Calculated properties

Calculations on an O atom (bonded to 3 In and 1 Ga; 3.06 Å from the defect) at an O vacancy holding one H (charge -1; as H on metal; the missing O was bonded to 2 In and 2 Ga; nearest metals In at 1.6 Å, In at 2.0 Å, Ga at 2.2 Å, Ga at 3.0 Å and Ga at 3.3 Å) in amorphous indium-gallium oxide (2:1 In:Ga) with DFT (r2SCAN) (remark: not checked against measurements; a learned potential made the glass; it may ionize in a larger cell; metals trap two of the electrons, and in HSE06 such forms are almost never as stable as charge +1; includes a lasting rearrangement of the glass; without the cell's charged background, about 0.2 eV higher per unit of positive charge; with the core hole its sign may differ) yield an initial-state O 1s binding-energy shift (relative to its element's mean in the defect-free film) of -0.02 eV and an initial-state O 1s binding-energy shift (relative to the same atom without the defect) of -0.20 eV.
With DFT (r2SCAN), we obtain for an O atom (bonded to 1 In and 3 Ga; 3.75 Å from the defect) at interstitial H (charge -1; as a hydroxyl; nearest metals Ga at 2.4 Å, Ga at 2.7 Å, In at 2.8 Å, In at 3.0 Å and Ga at 3.1 Å) in amorphous In-Ga-Zn oxide (In:Ga:Zn = 1:4:1) (remark: not checked against measurements; a learned potential made the glass; metals trap two of the electrons, and in HSE06 such forms are almost never as stable as charge +1; without the cell's charged background, about 0.2 eV higher per unit of positive charge; with the core hole its sign may differ) an initial-state O 1s binding-energy shift (relative to its element's mean in the defect-free film) of 0.03 eV and an initial-state O 1s binding-energy shift (relative to the same atom without the defect) of 0.05 eV.
With DFT (r2SCAN), we obtain for an O atom (bonded to 3 In and 1 Zn; 3.79 Å from the defect) at interstitial H (charge +1; as a hydroxyl; nearest metals Zn at 2.3 Å, Ga at 2.5 Å, Ga at 2.6 Å, In at 2.6 Å and In at 2.9 Å) in amorphous oxide with a metal composition of In:Ga:Zn = 2:1:3 (remark: not checked against measurements; a learned potential made the glass; without the cell's charged background, about 0.2 eV higher per unit of positive charge; with the core hole its sign may differ) an initial-state O 1s binding-energy shift (relative to its element's mean in the defect-free film) of 0.11 eV and an initial-state O 1s binding-energy shift (relative to the same atom without the defect) of 0.07 eV.
With DFT (r2SCAN), we obtain for an O atom (bonded to 2 In, 1 Ga and 1 Zn; 3.21 Å from the defect) at interstitial H (charge -1; as H on metal; nearest metals In at 1.7 Å, In at 3.0 Å, Ga at 3.1 Å, Ga at 3.3 Å and Ga at 3.6 Å) in amorphous In-Ga-Zn oxide (In:Ga:Zn = 2:3:1) (remark: not checked against measurements; a learned potential made the glass; usually not the lowest form at this charge; without the cell's charged background, about 0.2 eV higher per unit of positive charge; with the core hole its sign may differ) an initial-state O 1s binding-energy shift (relative to its element's mean in the defect-free film) of 0.20 eV and an initial-state O 1s binding-energy shift (relative to the same atom without the defect) of -0.14 eV.
Calculations on an O atom (bonded to 1 In and 3 Zn; 3.24 Å from the defect) at an O vacancy (charge 0; the missing O was bonded to 1 In and 3 Zn; nearest metals In at 1.9 Å, Zn at 2.0 Å, Zn at 2.3 Å, Zn at 2.4 Å and In at 2.9 Å) in amorphous indium-zinc oxide (1:1 In:Zn) with DFT (r2SCAN) (remark: not checked against measurements; a learned potential made the glass; it may ionize in a larger cell; with the core hole its sign may differ) yield an initial-state O 1s binding-energy shift (relative to its element's mean in the defect-free film) of 0.25 eV and an initial-state O 1s binding-energy shift (relative to the same atom without the defect) of 0.07 eV.
Calculations on an O atom (bonded to 2 In and 1 Ga; 2.34 Å from the defect) at an O vacancy holding one H (charge -1; as H on metal; the missing O was bonded to 1 In and 2 Ga; nearest metals Ga at 1.5 Å, In at 1.6 Å, Ga at 2.3 Å, Ga at 3.3 Å and In at 3.4 Å) in amorphous In-Ga oxide (In:Ga = 1:2) with DFT (r2SCAN) (remark: not checked against measurements; a learned potential made the glass; metals trap two of the electrons, and in HSE06 such forms are almost never as stable as charge +1; without the cell's charged background, about 0.2 eV higher per unit of positive charge; with the core hole its sign may differ) yield an initial-state O 1s binding-energy shift (relative to its element's mean in the defect-free film) of -0.23 eV and an initial-state O 1s binding-energy shift (relative to the same atom without the defect) of 0.07 eV.
Calculations on an O atom (bonded to 1 In, 1 Ga and 2 Zn; 3.04 Å from the defect) at interstitial H (charge -1; as H on metal; nearest metals Zn at 1.7 Å, In at 1.8 Å, In at 2.8 Å, In at 2.8 Å and Ga at 3.4 Å) in amorphous oxide with a metal composition of In:Ga:Zn = 3:1:2 with DFT (r2SCAN) (remark: not checked against measurements; a learned potential made the glass; usually not the lowest form at this charge; without the cell's charged background, about 0.2 eV higher per unit of positive charge; with the core hole its sign may differ) yield an initial-state O 1s binding-energy shift (relative to its element's mean in the defect-free film) of 0.58 eV and an initial-state O 1s binding-energy shift (relative to the same atom without the defect) of -0.17 eV.
Calculations on an O atom (bonded to 3 In and 1 Ga; 2.88 Å from the defect) at interstitial H (charge +1; as a hydroxyl; nearest metals Ga at 2.4 Å, Zn at 2.5 Å, In at 2.6 Å, In at 3.1 Å and Zn at 3.1 Å) in amorphous InGaZnO4 (cooled at 3 K/ps) with DFT (r2SCAN) (remark: not checked against measurements; a learned potential made the glass; without the cell's charged background, about 0.2 eV higher per unit of positive charge; with the core hole its sign may differ) yield an initial-state O 1s binding-energy shift (relative to its element's mean in the defect-free film) of 0.20 eV and an initial-state O 1s binding-energy shift (relative to the same atom without the defect) of 0.14 eV.
Calculations on an O atom (bonded to 2 Ga and 2 Zn; 2.92 Å from the defect) at an O vacancy (charge 0; the missing O was bonded to 2 Ga and 1 Zn; nearest metals Ga at 1.4 Å, Ga at 1.7 Å, Zn at 2.1 Å, Ga at 3.5 Å and Ga at 3.8 Å) in amorphous gallium-zinc oxide (2:1 Ga:Zn) with DFT (r2SCAN) (remark: not checked against measurements; a learned potential made the glass; with the core hole its sign may differ) yield an initial-state O 1s binding-energy shift (relative to its element's mean in the defect-free film) of 0.33 eV and an initial-state O 1s binding-energy shift (relative to the same atom without the defect) of -0.01 eV.
Calculations on an O atom (bonded to 3 In and 1 Ga; 3.70 Å from the defect) at interstitial H (charge -1; as H on metal; nearest metals In at 1.8 Å, In at 2.2 Å, In at 2.8 Å, Ga at 3.6 Å and In at 3.6 Å) in amorphous oxide with a metal composition of In:Ga:Zn = 3:1:1 with DFT (r2SCAN) (remark: not checked against measurements; a learned potential made the glass; the structure isn't a minimum in HSE06; usually not the lowest form at this charge; includes a lasting rearrangement of the glass; without the cell's charged background, about 0.2 eV higher per unit of positive charge; with the core hole its sign may differ) yield an initial-state O 1s binding-energy shift (relative to its element's mean in the defect-free film) of -0.09 eV and an initial-state O 1s binding-energy shift (relative to the same atom without the defect) of 0.17 eV.
With DFT (r2SCAN), we obtain for an O atom (bonded to 2 In and 1 Zn; to 2 In and 2 Zn without the defect; 2.84 Å from the defect) at interstitial H (charge +1; as a hydroxyl; nearest metals Ga at 2.4 Å, Zn at 2.4 Å, Zn at 2.6 Å, In at 2.6 Å and In at 2.7 Å) in amorphous oxide with a metal composition of In:Ga:Zn = 3:2:1 (remark: not checked against measurements; a learned potential made the glass; without the cell's charged background, about 0.2 eV higher per unit of positive charge; with the core hole its sign may differ) an initial-state O 1s binding-energy shift (relative to its element's mean in the defect-free film) of -0.41 eV and an initial-state O 1s binding-energy shift (relative to the same atom without the defect) of -0.29 eV.
Calculations on an O atom (bonded to 2 In and 2 Zn; 3.36 Å from the defect) at an O vacancy (charge +2; the missing O was bonded to 1 In and 2 Zn; nearest metals Zn at 1.9 Å, Zn at 2.2 Å, Zn at 2.6 Å, In at 3.0 Å and In at 3.4 Å) in amorphous oxide with a metal composition of In:Ga:Zn = 1:1:4 with DFT (r2SCAN) (remark: not checked against measurements; a learned potential made the glass; without the cell's charged background, about 0.2 eV higher per unit of positive charge; with the core hole its sign may differ) yield an initial-state O 1s binding-energy shift (relative to its element's mean in the defect-free film) of 0.35 eV and an initial-state O 1s binding-energy shift (relative to the same atom without the defect) of -0.08 eV.